Simulation summary

Formula & Symmetry & Case & Functional & Remark & Loss of lattice thermal conductivity (LTC) at room temperature [%] & Δ(1/κ) at room temperature [m K/kW] \\
\hline
alpha-Al2O3 & R-3c & C on Al's site, neutral, 1 unpaired electron, C relaxed off the site, 1e20 defects/cm³, averaged over directions & r2SCAN + T-matrix and Boltzmann transport & this method missed its lab check; leaves out scattering by the defect's spin or reorientation & 16 & 4.8 \\